| Compound | Space group | System | Method | Remark | Result |
|---|---|---|---|---|---|
| monoclinic HfO2 | P21/c | Nb on Hf's site next to a vacancy of Hf, in its lowest form at each charge | r2SCAN | not checked against measurements | Ω_rel for q = -3 with EF at the valence-band maximum 5.4 Å3; relaxation volume in charge state -3 with the Fermi level at the conduction band minimum 2.8 Å3; formation energy shift per percent of tensile biaxial (001) strain, q = -3, at EF = EV -158 meV/%; linear coefficient of E_f(ε) for uniaxial stress in the [100] direction, ε > 0 in tension, charge state -3, εF at the VBM -152 meV/% |
| TaN | P-62m | interstitial Rh | PBEsol on r2SCAN geometries | not checked against measurements; may not be converged with the cell's size; it pushes an atom of N off its site | Rh defect formation energy (reference: elemental bulk Rh) 7.10 eV |
| the aqueous cleavage of the Si-C bond of SiH-CH2 at a corner of the cage Si4(CH2)6, whose other corners bear H (a cluster model of SiC) by acid hydrolysis with H3O⁺ | - | 3 further explicit waters, etchant at 1 mol/L, dissociative path | ωB97M-V/C-PCM//B3LYP-D4 | this method missed its lab check; the change with temperature is unreliable; probably too high, as the hydronium must stay beside the bond | log10(k_Eyring/s⁻¹) per bond at 80 °C with 1 mol/L etchant -14.4; log10(k_Eyring/s⁻¹) per bond at 160 °C with 1 mol/L etchant -10.9 |
| amorphous Ga2O3 (a-Ga2O3) | - | Ga atom (bonded to 4 O; 2.43 Å from the defect) at interstitial H (charge +1; as a hydroxyl; nearest metals Ga at 2.4 Å, Ga at 2.5 Å, Ga at 3.0 Å, Ga at 3.1 Å and Ga at 3.2 Å) | r2SCAN | such values missed their lab check; a learned potential made the glass; the sign means little, as η is near 1 | ⁷¹Ga quadrupolar coupling constant C_Q -16.8 MHz; EFG tensor asymmetry 0.95 |
| niobium monoarsenide | I4_1md | free-standing (112) nanofilm (thickness 1.13 nm), 10 atomic layers thick, inequivalent surfaces, Nb-terminated top covered by an ordered nitrogen overlayer at 3.2 atoms nm⁻² | RPBE on rescaled r2SCAN geometries | this method missed its lab check on elements' work functions | mean work function φ (upper and lower surfaces) 4.54 eV |
| a-InZnO (In:Zn = 1:5) | - | Zn atom (bonded to 5 O at 2.00 to 2.17 Å), quenched, defect-free, sample ID 3 | r2SCAN with semicore states | such values missed their lab check; a learned potential made the glass | C_Q (e²qQ/h) of ⁶⁷Zn 19.0 MHz |
| amorphous indium gallium zinc oxide with an atomic ratio of In:Ga:Zn = 4:1:1 | - | metal atom (of those within 4 Å) whose 1s level changes most at an O vacancy (charge +2) | LAK ΔSCF on r2SCAN geometries | not checked against measurements; a learned potential made the glass; most sites include a lasting rearrangement of the glass | 1-standard-deviation spread of the In 3d XPS chemical shift over the 22 sites at which that atom is indium 0.36 eV |
| bilayer of GaSe-type GaInS2 (S-In-Ga-S from the bottom) on GaSe midway between AbbA BccB and AbbA CaaC stacking | - | stacking listed bottom to top, anions in uppercase, layers strained to a common in-plane lattice constant | rev-vdW-DF2 | not checked against measurements | electrostatic potential of the top vacuum region relative to the bottom one 226.5 mV |
| Si2N2O (amorphous, surface groups per nm²: 1.7 NH2, 3.4 OH, 3.4 NH) | - | etch step (*N)(*O)2SiF + H2O(g) → (*N)(*O)SiF(OH) + *OH (H2O breaking the Si-O back bond), bond cleavage at the Si initially bound to F (1.59 Å), O (1.62 Å), O (1.62 Å) and N (1.70 Å), the broken bond being 1.62 Å long, 1.18 nm² cell | transition-state theory on HSE06-D3(BJ)//r2SCAN+rVV10 | r2SCAN+rVV10 missed its lab check on barriers; its edge-sharing tetrahedra may be unusually reactive; one patch of a glass that a learned potential made; one site of one small amorphous model; the surface is metastable, as it has a lower form | log10 reaction rate (s⁻¹ per free site, from gas, 1 Torr, 250 °C) -5.8; log10 reaction rate (s⁻¹ per free site, from gas, 1 Torr, 600 °C) -2.5; decadic logarithm of the barrier-crossing rate constant in s⁻¹ from the adsorbed state at 25 °C -13.4; decadic logarithm of the barrier-crossing rate constant in s⁻¹ from the adsorbed state at 250 °C -2.2; decadic logarithm of the barrier-crossing rate constant in s⁻¹ from the adsorbed state at 600 °C 3.8 |
| a-InZnO (In:Zn = 2:1) | - | O atom (bonded to 3 In and 1 Zn at 1.97 to 2.23 Å), quenched, defect-free, sample ID 3 | r2SCAN with semicore states | such values missed their lab check; a learned potential made the glass; the sign means little, as η is near 1 | ¹⁷O quadrupolar coupling constant C_Q 2.23 MHz |
| a-InGaO (In:Ga = 2:1) | - | Ga atom (bonded to 4 O; 3.32 Å from the defect) at interstitial H (charge -1; as a hydroxyl; nearest metals In at 2.4 Å, In at 2.5 Å, In at 2.5 Å, In at 2.9 Å and Ga at 3.2 Å) | HSE06 on r2SCAN geometries | such values missed their lab check; a learned potential made the glass; it may ionize in a larger cell; metals trap two of the electrons, and in HSE06 such forms are almost never as stable as charge +1; includes a lasting rearrangement of the glass | ⁷¹Ga quadrupolar coupling constant C_Q 21.3 MHz |
| hexagonal 2H-WS2 (P63/mmc) with S sites 2.08% occupied by Sb (7.7×10²⁰ dopants/cm³) | - | bulk layered material, ordered neutral dopants, lattice constants fixed at pristine r2SCAN+rVV10 values, SOC neglected | r2SCAN on r2SCAN+rVV10 geometries | not checked against measurements | doped-to-undoped band velocity ratio at the Fermi surface, corrected for supercell band folding 0.85; unfolded spectral weight at the Fermi level 74 %; Sb character of the band at the Fermi surface 7.7 %; projected weight of the undoped band on the atom to be replaced, at the Fermi surface 0.7 % |
| GaN(0001) with F:Ga(top) = 3:4 | - | ligand transfer F* + SiCl4 → Cl* + SiFCl3, which hands Cl to a top Ga atom (originally bonded to 3 N and 3 F), 1.40 nm² surface cell | HSE06-D3(BJ)//r2SCAN+rVV10 | not checked against measurements; the polar slab has an unscreened field | energy of adsorption before the reaction step (negative if bound) -1.00 eV; reaction energy with the surface in its lowest-energy configuration found, separated reactants to separated products -1.08 eV |
| CoSi | P213 | P trapped at a vacancy of Co | PBEsol on rescaled r2SCAN geometries | not checked against measurements | common logarithm of the vacancy content per matrix atom that puts half of the P in P–vacancy complexes at 100 °C -47.9; common logarithm of the vacancy content per matrix atom that puts half of the P in P–vacancy complexes at 400 °C -26.5; common logarithm of the vacancy content per matrix atom that puts half of the P in P–vacancy complexes at 800 °C -16.6 |
| an extra Nb atom in amorphous Pd80Si20 | - | relaxed from the largest voids, mean over sites | PBEsol on r2SCAN geometries | not checked against measurements; a learned potential made the glass | solution energy with respect to elemental bulk Nb -0.09 eV |
| the reaction CH3CH(CH3)OH* → CH3CH(CH2)OH* + H* on Ru(0001) precovered with 1.9 chd per nm² | - | 1.59 nm² cell, chd: 1,3-cyclohexadiene | harmonic transition-state theory on rev-vdW-DF2 | this method missed its lab check on clean surfaces' barriers; any barrier to entering the layer is left out; may be too fast, as any rise to the separated fragments isn't counted | log10 of the probability of reaction per impinging gas molecule at 300 °C, provided the layer does not block it -3.7 |